When Y2Cu3Zn8Ga6 [R-3m] is calculated with PBEsol, the formation enthalpy is -0.3 eV per atom. We ran r2SCAN on Sc$_5$Zr$_3$N$_8$ [R$\bar{3}$m, rhombohedral] and found that its formation enthalpy is -2.1 eV per atom. When NaSbTeO$_6$ [P4$_2$nm, tetragonal] is calculated with r²SCAN+rVV10, the formation enthalpy is -1.5 eV per atom. When Na$_3$SnCl$_7$ [Cm, monoclinic] is calculated with r²SCAN+rVV10, the formation enthalpy is -1.7 eV per atom. When ZnTa2O6 [P42/mnm] is calculated with r²SCANh, the formation enthalpy is -2.8 eV per atom. When TlSb$_2$O$_6$ [P$\bar{3}$1m, trigonal] is calculated with r²SCAN+rVV10, the formation enthalpy is -1.4 eV per atom. We ran r²SCAN+U on delafossite LaCuO2 [R-3m] and found that its formation enthalpy is -2.6 eV per atom. When pyrochlore cadmium pyroniobate is calculated with r²SCANh, the formation enthalpy is -2.4 eV per atom. We ran B3LYP on NaScTi15O32 [Pmm2] and found that its formation enthalpy is -3.3 eV per atom. When TlMg2SbO6 [R3] is calculated with r²SCAN+rVV10, the formation enthalpy is -2.0 eV per atom. We ran r2SCAN on LuMo5ReSe2S6 [P1] and found that its formation enthalpy is -1.0 eV per atom. When Ta$_2$V$_4$O$_9$ [R$\bar{3}$, rhombohedral] is calculated with r²SCAN+U, the formation enthalpy is -2.6 eV per atom. We ran r2SCAN on Zn2AuInTe4 [Pmn21] and found that its formation enthalpy is -0.4 eV per atom. When LaSb$_3$Te$_7$Se$_2$ [C222$_1$, orthorhombic] is calculated with HSEsol, the formation enthalpy is -0.4 eV per atom. We ran r2SCAN on sillenite-type Bi$_{12}$TiO$_{20}$ and found that its formation enthalpy is -1.5 eV per atom. We ran r2SCAN on ZnCo2Te4 [Fd-3m] and found that its formation enthalpy is -0.2 eV per atom. We ran HSE06 on LiLuO$_2$ [I4$_1$/amd, tetragonal] and found that its formation enthalpy is -3.0 eV per atom. We ran r2SCAN on RbSbTeO$_6$ [Imma, orthorhombic] and found that its formation enthalpy is -1.5 eV per atom. We ran r2SCAN on Ta$_3$Be$_2$GaC [Fd$\bar{3}$m, cubic] and found that its formation enthalpy is -0.4 eV per atom. We ran r²SCAN+U on CaCeCu$_2$O$_4$ [C2/m, monoclinic] and found that its formation enthalpy is -2.4 eV per atom. When TbBiV2W2O12 [P21] is calculated with r²SCAN+U, the formation enthalpy is -2.5 eV per atom. When RbAgAu$_4$ [Cmmm, orthorhombic] is calculated with r2SCAN, the formation enthalpy is -0.2 eV per atom. We ran r2SCAN on YAgGeTe$_3$ [R3m, rhombohedral] and found that its formation enthalpy is -0.7 eV per atom. We ran r²SCAN+rVV10 on YAsO$_3$ [P2$_1$/c, monoclinic] and found that its formation enthalpy is -2.7 eV per atom. We ran r2SCAN on LiAlB$_4$ [P6/mmm, hexagonal] and found that its formation enthalpy is -0.1 eV per atom. We ran r2SCAN on SrRhIrP$_2$ [P3$_2$21, trigonal] and found that its formation enthalpy is -1.1 eV per atom. When Tl4TiSnO6 [P21/m] is calculated with r²SCAN+U, the formation enthalpy is -1.7 eV per atom. We ran r2SCAN on NiCuSi$_4$ [P4/mmm, tetragonal] and found that its formation enthalpy is 0.0 eV per atom. When GaAl$_3$O$_6$ [Ia$\bar{3}$, cubic] is calculated with r2SCAN, the formation enthalpy is -2.9 eV per atom. When Pt$_2$HfS$_6$ [P3m1, trigonal] is calculated with r²SCAN+rVV10, the formation enthalpy is -0.9 eV per atom. We ran r2SCAN on K4PdAu5 [C2/m] and found that its formation enthalpy is -0.3 eV per atom. When CaCd$_7$Te$_{16}$ [R$\bar{3}$, rhombohedral] is calculated with r²SCAN+rVV10, the formation enthalpy is -0.4 eV per atom.